optB88-vdW predicts that the (10-10) face of MgRhY (#189) (d_slab = 6.3 Å) (remark: doubtful: it includes the strain energy of another functional's geometry) has a specific surface energy of 1.30 J/m².
LAK gives the (010) surface of HfGeO4 (Cmmm) (13.3 Å film) (remark: doubtful: it includes the strain energy of another functional's geometry) a specific surface energy of 1.32 J/m².